First-principles data

Compound & Space group & System & Functional & Volume [Å^3/atom] \\
\hline
CsSnF2Br & Cm & ε_[010] = -0.75%, uniaxial & GGA-PBEsol & 29.6 \\
Rb2PoI6 & I4/m & - & optB86b-vdW & 43.5 \\